First-principles data

When InGa2AlSb4 (space group Pmm2) (-2.4% biaxial strain in the (001) plane) is calculated with DFT-LDA, the ΔE vs. the undeformed cell is 9.094 meV/atom and the mean in-plane normal stress in the tension-positive convention is -2.108 GPa.

When scheelite-type sodium lanthanum tungstate (space group I-4) (+2% uniaxial deformation along [001]) is calculated with PET-OMat-S (machine-learned potential), the ΔE vs. the undeformed cell is 1.336 meV/atom and the axial stress under uniaxial loading (tensile positive) is 1.486 GPa.